Calculated properties

MACE-MPA-0 (machine-learned potential) predicts that monoclinic K3TaNb2O9 (space group Cm) (+2% isotropic strain within the (100) plane) has a volume of 13.9 Å³/atom.
PBE predicts that monoclinic RbKDy2S4 (space group C2/m) (-1% isotropic strain within the (001) plane) has a magnetic moment of 1.25 μB/atom.
PET-OMat-S (machine-learned potential) predicts that rhombohedral InPb (space group R-3m) has a bulk modulus of 37 GPa.
r2SCAN gives rhombohedral In2NAs (space group R3m) a volume of 21.5 Å³/atom.